DFT results

DFT (r2SCAN) gives TmCrGe (space group P-6) (remark: 4f moments left out; the magnetic order is undecided) a net spin moment of 0.00 μB/atom.
DFT (r2SCAN) predicts that Ag3NiPd6Se8 (space group P1, triclinic) (remark: the magnetic order is undecided) has a net spin moment of 0.08 μB/atom.